DFT results

According to MS-PBEl, WPdNi4 (No. 216) has a DOS within ~0.2 eV of E_F of 0.807 states/eV per atom.

At the AM05 level, CdCo3Al2 (P4/mmm) shows a DOS within ~0.2 eV of E_F of 0.544 states/eV per atom.

According to LDA, hcp ruthenium (ε = +3% along [0001], all other strain components zero) has a DOS within ~0.2 eV of E_F of 0.811 states/eV per atom, an average band velocity magnitude at E_F of 6.537 10⁵ m/s and a uniaxial stress (+ tensile, − compressive) of 20.26 GPa.

At the LDA level, Y2AsTe (R-3m) shows a DOS within ~0.2 eV of E_F of 0.360 states/eV per atom and an average band velocity magnitude at E_F of 6.455 10⁵ m/s.

According to SCAN, La2InGa3Al4 (No. 38) (ε = +1.6% along [001], all other strain components zero) has a DOS within ~0.2 eV of E_F of 0.489 states/eV per atom.

According to vdW-DF-cx, TiV2Cu (No. 216) has a DOS within ~0.2 eV of E_F of 1.106 states/eV per atom and an average band velocity magnitude at E_F of 2.358 10⁵ m/s.

According to HSE06, TiAg2Al3 (No. 6) has a DOS within ~0.2 eV of E_F of 0.273 states/eV per atom.

According to r2SCAN, Ca4La4IrRu (No. 139) (+1% (001) biaxial strain) has a DOS within ~0.2 eV of E_F of 0.769 states/eV per atom, a ΔE vs. the undeformed cell of 1.837 meV per atom and a mean in-plane stress (negative in compression) of 0.806 GPa.